DFT results

Al2MnV (P4/mmm, No. 123), +3% biaxial strain in the (001) plane
functional: DFT (r2SCAN)
remark: doubtful
element-resolved orbital moment for the most magnetic element: 0.019 μ_B
strain energy Es: 17.14 meV/atom
half-trace of the in-plane stress tensor (compression negative): 5.587 GPa

CrCo2Ge (Fm-3m)
functional: DFT (LDA)
element-resolved orbital moment for the most magnetic element: -0.002 μ_B

Co2AgNi (P4/mmm)
functional: DFT (PBEsol)
element-resolved orbital moment for the most magnetic element: 0.104 μ_B
ν (Hill average): 0.313
isotropic aggregate VP: 5.500 km/s
shear sound speed (polycrystalline): 2.870 km/s
elastic Debye temperature θD: 417.9 K

zincblende manganese monotelluride
functional: DFT (PBEsol)
element-resolved orbital moment for the most magnetic element: 0.031 μ_B